Q: What does r2SCAN molecular dynamics give for a recoiling N atom in Si3N4 (β-Si3N4 structure, off the threefold axes, bonded to 3 Si, 182-atom cell at 0 K, kicked along [-0.28 -0.4 0.68 1], 27° from pointing at a bonded neighbour, on a line that passes 0.5 Å from the N atom 2.8 Å ahead, one trajectory after a recoil of 27.1 eV)?
A: The ΔE<sub>pot</sub> at 2.33 fs (relative to the pristine crystal) is 4.57 eV, the ΔE<sub>pot</sub> at 3.51 fs (relative to the pristine crystal) is 10.16 eV, the ΔE<sub>pot</sub> at 5.44 fs (relative to the pristine crystal) is 12.87 eV, the ΔE<sub>pot</sub> at 7.92 fs (relative to the pristine crystal) is 7.28 eV, the ΔE<sub>pot</sub> at 11.44 fs (relative to the pristine crystal) is 9.95 eV and the ΔE<sub>pot</sub> at 17.18 fs (relative to the pristine crystal) is 13.41 eV.

Q: What does HSE06 (relaxed in HSE06) give for interstitial F in amorphous Ga-Zn oxide (Ga:Zn = 1:5) (at a site where it rests at charge -1 as a fluoride ion, with F bonded to Zn at 1.95 Å, Zn at 2.08 Å, Fermi level at the conduction band minimum, against ½F2) (remark: a learned potential made the glass; not checked against measurements; one site in one model)?
A: The formation energy of the defect in the -1 charge state is -3.87 eV.

Task: estimate the B2GP-PLYP-D3(BJ)//ωB97X-D3(BJ) result for gaseous CrOBr3 (name: tribromooxochromium) (remark: not checked against measurements; the double hybrid and the other functionals disagree; spin-contaminated).
Answer: VIE 6.82 eV

Task: estimate the r²SCAN result for an O atom (bonded to 2 In, 1 Ga and 1 Zn; 3.92 Å from the defect) at interstitial H (charge +1; as a hydroxyl; nearest metals Ga at 2.5 Å, Ga at 2.5 Å, Zn at 2.6 Å, In at 2.9 Å and In at 3.2 Å) in amorphous InGaZnO4 of low density (4.75 g/cm³) (remark: such values missed their lab check; a learned potential made the glass; the structure isn't a minimum in HSE06).
Answer: ¹⁷O quadrupolar coupling constant C_Q -2.58 MHz and η (EFG) 0.35

Task: estimate the PBEsol ΔSCF on r2SCAN geometries result for interstitial N next to interstitial O in 4H-SiC [P63mc] (4H polytype, charge +1, on the C site with 4 Si at 1.89 Å, atom: O with 1 C at 1.46 Å and 2 Si at 1.68 to 1.73 Å, part of the defect) (remark: such values missed their lab check).
Answer: O 1s XPS chemical shift vs. O on the C site (q = +2) -0.28 eV

Task: estimate the r2SCAN+rVV10 result for the reaction O-HfCl3* + N2H4 → O-HfCl2(NHNH2)* + HCl (co-reactant's ligand exchange; following O-H* + HfCl4 → O-HfCl3* + HCl; the grafted Hf is bonded to one O and one OH of the surface) on α-cristobalite SiO<sub>2</sub>(101) with 4.9 single Si-OH groups per nm² (1.63 nm² slab cell) (remark: not checked against measurements).
Answer: E<sub>ads</sub> before reaction (negative = bound) -1.46 eV, reaction energy after desorption of the gaseous product, relative to the separated reactants 0.54 eV, energy of reaction from isolated reactants to isolated products, at the best site identified 0.31 eV, reaction energy ΔE, separated reactants → adsorbed products (before desorption) 0.19 eV and ΔE<sub>des</sub> of the gaseous product 0.35 eV

Task: estimate the r2SCAN+rVV10 result for the reaction C6H11* + H2 → C6H12 + H* at a full inhibitor layer of 3-hexyne (bound by hexyne + H* → C6H11*; 2.8 per nm²) on OH-covered Cu<sub>2</sub>O(100) (5.6 bridging OH per nm²), a model for native Cu oxide (lateral cell area: 1.43 nm²).
Answer: r(H–O) for the bond formed, product structure 0.96 Å

Q: What does r2SCAN on r2SCAN+rVV10 geometries give for a surface Ru atom (bonded to H, 6 Al and 4 Ru; level with the adsorbate-free surface's top heavy atom; one of 2 alike) beside intact adsorbed Zr(NMe2)4 on clean RuAl(110) (coverage 1.00 × 10¹⁴ cm⁻²)?
A: The Bader charge on Ru in the ground state is -1.77 e and the net Bader charge of the core-ionized ruthenium atom, core-hole charge included is -1.60 e.

Task: estimate the harmonic transition-state theory on rev-vdW-DF2 result for the reaction CHCHC* → CHC* + CH* on Rh(111) precovered with 4.0 I per nm² (1.01 nm² cell) (remark: this method missed its lab check on clean surfaces' barriers).
Answer: lg(k<sub>fwd</sub>/s⁻¹) at 200 °C 1.2, lg(k<sub>fwd</sub>/s⁻¹) at 300 °C 3.4, lg(k<sub>fwd</sub>/s⁻¹) at 400 °C 4.9 and log10 of the reverse reaction rate per site in s⁻¹ at unit coverages and 300 °C 5.4

Q: What does ωB97X-D3(BJ) give for gaseous Zr(NMe2)2(OH)⁻ (singlet, anion of: bis(dimethylamido)(hydroxo)zirconium)?
A: The E<sub>ZPE</sub> is 4.721 eV.

Task: estimate the rev-vdW-DF2 result for Co(iPr-dad) adsorbed on Co/Si-terminated CoSi2(110) (iPr-dad: 1,4-diisopropyl-1,4-diazabutadiene).
Answer: net charge of the adsorbed species by Bader analysis -1.24 e, ΔWF on adsorption, 1.62 nm² per adsorbate -0.94 eV and maximum harmonic vibrational wavenumber of the adsorbate 3018 cm-1

Q: What does transition-state theory on r2SCAN+rVV10 give for the reaction Ru(tmm)(CO)3 → Ru(tmm)(CO)2* + CO (Ru(tmm)(CO)3 = tricarbonyl(trimethylenemethane)ruthenium) at a full inhibitor layer of (dimethylamino)trimethylsilane (bound by SiMe3(NMe2) + H* → SiC3H9* + C2H7N; 2.5 per nm²), less one molecule per cell, on amorphous Si2N2O with 1.7 NH2, 3.4 OH and 3.4 NH per nm² (1.18 nm² cell, gas at 10 Pa) (remark: not checked against measurements; its edge-sharing tetrahedra may be unusually reactive; one patch of a glass that a learned potential made; the slab has a lower form; with estimated vibrations)?
A: The log10[k<sub>des</sub>(product) (s⁻¹)] at 250 °C is 10.9 and the base-10 logarithm of the reactive sticking coefficient, 250 °C is -17.0.

Q: What does harmonic transition-state theory on rev-vdW-DF2 give for the step in which surface-bound Al(N(CH<sub>3</sub>)<sub>2</sub>)3 and RhCl(CO)<sub>2</sub> react to leave Al(N(CH<sub>3</sub>)<sub>2</sub>)3Cl and Rh(CO)<sub>2</sub> bound to the (110) face of RhAl terminated by aluminum and rhodium (remark: this method missed its lab check on barriers)?
A: The log10(k<sub>f</sub>/s⁻¹) at 200 °C, per site at unit coverages is 1.2, the log10(k<sub>f</sub>/s⁻¹) at 300 °C, per site at unit coverages is 3.2, the log10(k<sub>f</sub>/s⁻¹) at 400 °C, per site at unit coverages is 4.7 and the log10 of the reverse reaction rate per site in s⁻¹ at unit coverages and 300 °C is 0.5.

Q: What does r2SCAN+rVV10//rev-vdW-DF2 give for the reaction Ru(cymene)(chd)* → Ru(cyclo[C(C(CH3)2)CHCHC(CH3)CHCH])(chd)* + H* on Ru(0001) precovered with 10.1 H per nm² (1.59 nm² cell, chd: 1,3-cyclohexadiene, cymene: p-cymene) (remark: the same calculation in rev-vdW-DF2 missed its lab check on clean surfaces' barriers; the search may have missed a lower arrangement of the layer)?
A: The forward barrier E<sub>a</sub>,fwd, referenced to the adsorbed reactant is 0.32 eV and the TS energy shift, covered minus clean surface, gas-referenced is 0.52 eV.

Q: What does r²SCAN give for the N_O defect in a-In-Ga-O (In/Ga = 1/2) (O site, defect-free cell: d(O–Ga) = 1.85, 2.21 Å, d(O–In) = 2.12, 2.19 Å) (remark: a learned potential made the glass; not checked against measurements, and a related check on crystals missed; the RPA puts such levels lower in energy; one site in one model)?
A: The (+/−) level's depth below the conduction band minimum is 1.20 eV.

Task: estimate the transition-state theory on r2SCAN+rVV10 result for the reaction Mo(CO)6 → Mo(CO)5* + CO on a-MoO<sub>3</sub> surface (4.1 OH nm⁻²) representing the native oxide of molybdenum (supercell area 1.46 nm², p<sub>gas</sub> = 10 Pa) (remark: this method missed its lab check on sticking probabilities; from a constrained structure, not a true saddle; one patch of a glass that a learned potential made; with estimated vibrations).
Answer: log10 of the net rate per site in s⁻¹ at 150 °C, ignoring competing reactions -8.9, log10 of the net rate per site in s⁻¹ at 250 °C, ignoring competing reactions -7.2, log10 of the net rate per site in s⁻¹ at 350 °C, ignoring competing reactions -6.1 and log10 of the net rate per site in s⁻¹ at 450 °C, ignoring competing reactions -5.2

Task: estimate the transition-state theory on HSE06-D3(BJ)//r2SCAN+rVV10 result for methoxo(methyl)bis(methylcyclopentadienyl)hafnium adsorbed on a full inhibitor layer of butylphosphonic acid (bound by BuPO3H2 + OH* → PC4H10O3* + H2O; 3.3 per nm²), less one molecule per cell, on amorphous HfO<sub>2</sub> with 6.7×10¹⁴ OH/cm² (lateral cell area: 1.19 nm²) (remark: not checked against measurements; one patch of a glass that a learned potential made; with estimated vibrations).
Answer: Arrhenius E<sub>des</sub> for intact molecular desorption at 250 °C 1.28 eV, log10 of the rate constant for non-dissociative desorption in s⁻¹ at 150 °C 3.5, log10 of the rate constant for non-dissociative desorption in s⁻¹ at 250 °C 6.5 and log10 of the rate constant for non-dissociative desorption in s⁻¹ at 350 °C 8.4

Q: What does PBE0-D3(BJ) give for gaseous ZnMeEt?
A: The shortest center-to-ligand Zn-C distance is 1.928 Å, the longest Zn-C bond length, centre to ligand is 1.939 Å, the q<sub>IAO</sub> of the central Zn is 1.16 e and the Bader partial charge on the Zn centre is 0.81 e.

Q: What does rev-vdW-DF2 give for Ti_2 on clean Si(100)-p(2×2) with buckled dimers (lowest total energy among the structures sampled, no cluster-surface reaction) (remark: the same calculation in r2SCAN+rVV10 missed its lab check; may include a change of the surface itself; an atom lies within the surface; rests on an intact structure that is metastable against reacting with the surface; the flat form isn't level)?
A: The energy gain per atom on clustering of isolated adatoms (positive if clustering is favorable) is -0.50 eV, the reaction energy for cluster(N) → cluster(N−1) + isolated adatom, all adsorbed is -1.00 eV, the energy per atom relative to the bulk metal is 0.47 eV and the mean adsorption energy per atom relative to free atoms (positive = exothermic) is 4.91 eV.

Q: What does rev-vdW-DF2 give for the reaction Al(CH3CH(CH2)CH3)(acac)* → Al(CH3CH(CH2)CH3)* + acac* on Al/Co-terminated CoAl(110) (acac: acetylacetonate) (remark: this method puts whole depositions too far uphill; the program warned about an electronic state)?
A: The reaction energy E<sub>rxn</sub>, non-interacting separate adsorbates is 0.56 eV.

Task: estimate the r2SCAN+rVV10//rev-vdW-DF2 result for decomposition of adsorbed AlH<sub>2</sub>(CH<sub>3</sub>) to adsorbed AlH<sub>2</sub> and adsorbed CH<sub>3</sub> on Al/Ir-terminated IrAl(110) (remark: the same calculation in rev-vdW-DF2 missed its lab check; the barrier may be far too high, as the path may not begin at the reactant's lowest pose).
Answer: transition-state level on the energy profile, with the gas-phase reactant as zero -2.88 eV

Task: estimate the unimolecular rate theory on PBE0-D3(BJ) result for gaseous CuCl (10 Pa in 100 Pa of N2) (remark: the same calculation in ωB97M-V missed its lab check on main-group rates; the vapour is mostly oligomers, which may decompose faster; faster routes may be missing).
Answer: log10(k<sub>max</sub> / s⁻¹) for total one-step unimolecular decomposition via monomers at 100 °C, with k<sub>max</sub> an upper bound -60.6, log10(k<sub>max</sub> / s⁻¹) for total one-step unimolecular decomposition via monomers at 200 °C, with k<sub>max</sub> an upper bound -44.6, log10(k<sub>max</sub> / s⁻¹) for total one-step unimolecular decomposition via monomers at 300 °C, with k<sub>max</sub> an upper bound -34.2 and log10(k<sub>max</sub> / s⁻¹) for total one-step unimolecular decomposition via monomers at 400 °C, with k<sub>max</sub> an upper bound -27.0

Q: What does rev-vdW-DF2 give for the band of the O-H stretch of weakly hydrogen-bonded OH bonded to two Al (one mode per cell) at the reacting site after the step O-H* + O-HfCl3* → (O)2HfCl2* + HCl (earlier: HfCl4 binds at O-H and loses Cl as HCl) on α-Al<sub>2</sub>O<sub>3</sub>(0001) (hydroxylated, bridging OH: 15.3 nm⁻²) (lateral cell size 1.4 nm²) (remark: not checked against measurements; the product may have lower forms)?
A: The IR intensity per cell with the field normal to the surface is 98 km/mol.

Task: estimate the PBEsol on HSE06 geometries result for Si<sub>Ga</sub>-O<sub>i</sub> in monoclinic gallium(III) oxide (charge 0, spin 1/2, on the Ga site with 4 O at a mean 1.84 Å, about C1 symmetry, nucleus: Si with 5 O at 1.69 to 1.76 Å, part of the defect, 1.7 Å from the atom with the most spin) (remark: this charge is never the stable one).
Answer: net spin within the atom's Voronoi cell -0.009 electrons